DFT results

The (100) surface of cubic magnesium metal (Mg) (space group No. 213) was studied in r2SCAN+rVV10, where its E_surf equals 0.85 J/m². Experiment gives Mg (P63/mmc) a mean surface energy of 0.79 J/m².
The (112) surface of Ni6InSi (space group P4/mmm) (no spin) was studied in DFT (LDA), where its E_surf equals 2.00 J/m².
The (01-12) surface of rhombohedral Dy2Fe14Al3 (space group No. 166) was studied in DFT (r2SCAN), where its E_surf equals 1.88 J/m².
Within DFT (r2SCAN), the (102) surface of orthorhombic NbCuGa (space group No. 38) is found to have an E_surf of 2.07 J/m².